Simulation summary

r²SCAN gives vacancy-mediated bismuth diffusion in ScAl (Pm-3m) (from substitutional Bi on the Sc sublattice plus an Sc vacancy, the most stable pair having Bi on an Al site) (remark: this method missed its lab check; the whole cell distorts, so it may depend on the cell's size; may not be converged with the cell's size; an upper bound) an activation energy for diffusion with a frozen-in vacancy concentration of 0.85 eV.